Compound, Case, Method, Remark, Mean length of the stretching bonds [Å], Cartesian force constant between the bond's two atoms (along the bond) [eV/Å²], Share of the named motion in the band [%]
bare α-Al2O3(0001), "band of the Mo-O stretch of O bonded to two Al and Mo (mixed with the skeletal bend at Al bonded to six O; one mode per cell) at the reacting site after the step MoF6 → MoF5* + F*, 1.4 nm² cell", r2SCAN+rVV10, the product may have lower forms, 1.810, 23.1, 52